Calculated properties

1. C9H15GdO12 in Cc: r2SCAN+rVV10 electron effective mass m* 3.70 mₑ
2. orthorhombic BaGa2Te2Se2 in Cccm: r2SCAN+rVV10 electron effective mass m* 0.34 mₑ
3. orthorhombic SrNdCuSe3 in Cmcm: r2SCAN+rVV10 electron effective mass m* 0.63 mₑ
4. tetragonal Cs2(N3)I in P4/mbm: r2SCAN+rVV10 electron effective mass m* 0.64 mₑ